{"formula": "Mg₆IrPd₂", "sg": "P-3m1, #164", "xc": "HSE06", "DOS within ~0.2 eV of E_F [states/eV per atom]": 0.304}
{"formula": "Fe2Co", "sg": "I4/mmm", "case": "(110) surface, 9.9 Å film", "xc": "HSE12s", "remark": "doubtful: the cells may be in different spin or electronic states, so their differences needn't come from the stated change", "DOS within ~0.2 eV of E_F [states/eV per atom]": 0.272, "spin polarisation of the electronic states near the Fermi level [%]": -5.18, "maximum site-projected spin moment [μB]": 3.372}
{"formula": "Pt5Al", "sg": "C2/m", "case": "(100) surface, 11.5 Å film", "xc": "HSE06", "DOS within ~0.2 eV of E_F [states/eV per atom]": 0.541}
{"formula": "Zr2InAl", "sg": "I-4m2", "case": "(100) surface, 4.1 Å film", "xc": "LDA", "DOS within ~0.2 eV of E_F [states/eV per atom]": 0.784}
{"formula": "V₄MnAl (110)", "sg": "P4/mmm, #123", "case": "t_film = 6.3 Å", "xc": "r2SCAN+rVV10", "remark": "doubtful", "DOS within ~0.2 eV of E_F [states/eV per atom]": 0.723, "spin polarisation of the electronic states near the Fermi level [%]": 29.97, "maximum site-projected spin moment [μB]": 3.350}
{"formula": "Sc₄TiIn₅", "sg": "P4/mmm, #123", "xc": "PBEsol", "DOS within ~0.2 eV of E_F [states/eV per atom]": 0.741, "spin polarisation of the electronic states near the Fermi level [%]": 29.93, "maximum site-projected spin moment [μB]": 0.354}
{"formula": "Mg₃CuAl₃Ge₂ (10-10)", "sg": "P-62m, #189", "case": "t_film = 5.8 Å", "xc": "HSE06", "DOS within ~0.2 eV of E_F [states/eV per atom]": 0.482}
{"formula": "MnCo₂", "sg": "Cmcm, #63", "xc": "mBEEF", "DOS within ~0.2 eV of E_F [states/eV per atom]": 1.061}
{"formula": "L12 TaRh₃ (111)", "sg": "Pm-3m, #221", "case": "t_film = 13.3 Å", "xc": "PBEsol", "DOS within ~0.2 eV of E_F [states/eV per atom]": 0.790}
{"formula": "CuAl2-type Ta₂Ni (100)", "sg": "I4/mcm, #140", "case": "t_film = 6.2 Å", "xc": "r2SCAN", "DOS within ~0.2 eV of E_F [states/eV per atom]": 1.018}
{"formula": "NiAl5", "sg": "P-3m1", "case": "(11-20) surface, 5.6 Å film", "xc": "HSE06", "DOS within ~0.2 eV of E_F [states/eV per atom]": 0.322}
{"formula": "Mn₂CoNi (100)", "sg": "I-4m2, #119", "case": "t_film = 7.0 Å", "xc": "r2SCAN", "DOS within ~0.2 eV of E_F [states/eV per atom]": 0.664, "spin polarisation of the electronic states near the Fermi level [%]": -52.28, "maximum site-projected spin moment [μB]": 4.097}
{"formula": "TaPd3", "sg": "P21/m", "case": "(100) surface, 9.5 Å film", "xc": "TM", "DOS within ~0.2 eV of E_F [states/eV per atom]": 0.623}
{"formula": "OsTe₂", "case": "(010) film, ca. 13 Å thick, outermost tellurium exchanged for sulfur", "xc": "optB88-vdW", "DOS within ~0.2 eV of E_F [states/eV per atom]": 0.436}
{"formula": "La₄YCu₅ (110)", "sg": "P4/mmm, #123", "case": "t_film = 5.0 Å", "xc": "PBEsol", "DOS within ~0.2 eV of E_F [states/eV per atom]": 1.385}
{"formula": "CoNi₂Cu", "sg": "I4/mmm, #139", "xc": "PBEsol", "DOS within ~0.2 eV of E_F [states/eV per atom]": 1.132, "average v_F [10⁵ m/s]": 2.539, "spin polarisation of the electronic states near the Fermi level [%]": -70.49, "maximum site-projected spin moment [μB]": 1.657}